First-principles data

PbB2O3F2 (space group P31m) by r2SCAN shifted to the HSE06 gap with spin–orbit coupling => refractive index for 589 nm light polarised normal to the c axis 1.83, refractive index along the c axis at 589 nm 1.85
AgCuFe2O4 (space group P-6m2) by r2SCAN+U shifted to the HSE06 gap => refractive index for 589 nm light polarised normal to the c axis 3.18, refractive index along the c axis at 589 nm 3.00